First-principles data

Li2Al2SeS3 (P1), P1-type order, 58% pairs of dissimilar atoms; SG4; hole mass (harmonic mean over directions): 0.910 m_e